Simulation summary

Formula	Symmetry	Case	Theory	Remark	Result
Hf2Zr3C2N3	Cm, #8	neutral Zr antisite on the Hf site (Zr(Hf)) (next to 6 N), 30-site supercell	HSE06	-	mean density of states in a window of roughly ±0.4 eV centred on EF 0.192 states/eV per atom
Ba2Cu2HfS5	C2/m, #12	neutral S vacancy (V(S)) (next to 2 Cu), 30-site supercell	r2SCAN+D3(BJ)	doubtful: the moment doesn't fit the electron count, so bands are partly filled on this k-mesh	net spin magnetisation per cell 1.111 μ_B; largest local magnetic moment (spin contribution) 0.044 μ_B